First-principles data

Crystal  Symmetry  Case  Functional  Remark  Result
Li5H4F  R-3m  -  DFT-PBEsol  -  static relative permittivity 12.4
ordered Sn0.2Si0.4Ge0.4  Cm  -  SCAN  doubtful: it includes the strain energy of another functional's geometry  formation enthalpy 0.09 eV/atom
WBa2O5  Pnma  +3.6% [100] uniaxial strain, lateral dimensions fixed  DFT (r2SCAN)  -  average nearest-neighbor distance 2.098 Å; shortest W–X distance (X in the first shell) 1.831 Å; longest W–neighbour distance in the first coordination sphere 2.112 Å
TiCoAl5  P4/mmm  -  SCAN  -  cell volume per atom 14.9 Å^3/atom
ordered Hf0.5Zr0.5Al  Amm2  -  PET-OMAD-S (machine-learned potential)  -  formation enthalpy -0.43 eV/atom
Zr3MgN  Pm-3m  -  DFT (r2SCAN)  -  crystallographic density D_x 5.615 g/cm3; average nearest-neighbor distance 2.446 Å; unit cell dimension a 4.519 Å; ⟨d⟩ from the Zr site to its 2 NNs 2.259 Å
Ga2Al3P5  R3m  at 4 GPa  DFT-PBEsol  without LO-TO splitting  highest Γ-point phonon frequency 483 cm-1
In2Ga2AsSb3  Pmm2  -1% biaxial strain in the (100) plane  SG4  -  lowest zone-center optical phonon frequency (negative if imaginary) 31.76 cm-1